First-principles data

crystal & space group & functional & remark & energy relative to the composition-weighted average of PdPbF6 and PdSnF6 in their R-3m forms [meV per atom] \\
\hline
Pd2SnPbF12 & R-3m & BLYP & doubtful: it includes the strain energy of another functional's geometry & -0.112 \\